Calculated properties

We ran DFT-PBEsol on ZnPt₄Ag₃ (I4/mmm) and found that its bulk elastic modulus is 194 GPa.

We ran PET-OMAD-S (machine-learned potential) on Na₂KPO₄ (I4̄2m) and found that its bulk elastic modulus is 47 GPa.

When CdMgLi₂As₂ (P4̄m2) is calculated with PET-MAD-S 1.6+D3(BJ) (machine-learned potential), the bulk elastic modulus is 54 GPa.

We ran PET-OMAD-S (machine-learned potential) on Ga₂MgSiN₄ (I4̄2m) and found that its bulk elastic modulus is 179 GPa.

When AlZn₃Ca₂ (Cm) is calculated with PET-OMAD-S (machine-learned potential), the bulk elastic modulus is 49 GPa.

When AgKCsSb (P2₁/m) is calculated with MACE-MPA-0 (machine-learned potential), the bulk elastic modulus is 15 GPa.

We ran SevenNet-0+D3(BJ) (machine-learned potential) on Pt₃S₄O₂ (R3) and found that its bulk elastic modulus is 77 GPa.

We ran DFT-PBEsol on NiAl4Sn (P4/mmm) and found that its bulk elastic modulus is 86 GPa.